First-principles data

* zirconium magnesium molybdate (MgZrMo3O12) (space group Pna2_1): r2SCAN shifted to the HSE06 gap onset of direct absorption at 1 per μm 5.03 eV, calculated onset above band gap 0.06 eV, onset of direct absorption at 10 per μm 5.37 eV, direct absorption at 589 nm 0.00 per μm, efficiency of an ideal solar cell 0.5 μm thick by direct absorption 0.0 %